Computed values

| compound | space group | theory | remark | lattice parameter a [Å] | lattice constant b [Å] | c [Å] |
|---|---|---|---|---|---|---|
| RbMnO2 | P-1, No. 2 | hybrid DFT (HSE06) | not the ground state | 6.559 | 7.835 | 8.482 |